Computed values

With LAK on r2SCAN geometries, we obtain for an O atom (neighbours In at 2.07 Å (which has 4 O), In at 2.13 Å (5 O), In at 2.13 Å (5 O); 2.58 Å from the defect) at an O vacancy holding one H (charge 0; as H on metal; the missing O was bonded to 3 In and 1 Ga; nearest metals In at 1.9 Å, Zn at 2.1 Å, In at 2.3 Å, Ga at 3.0 Å and Ga at 3.5 Å) in a-InGaZnO4 at a low density of 5.53 g/cm³ (remark: not checked against measurements; a learned potential made the glass; this form is never the stable one in HSE06) a ¹⁷O isotropic hfcc of -94.0 MHz, a smallest-magnitude ¹⁷O A-tensor principal component of -84.0 MHz, a ¹⁷O hyperfine tensor eigenvalue of second-largest magnitude of -84.0 MHz and a ¹⁷O hyperfine principal value (largest in magnitude) of -114 MHz.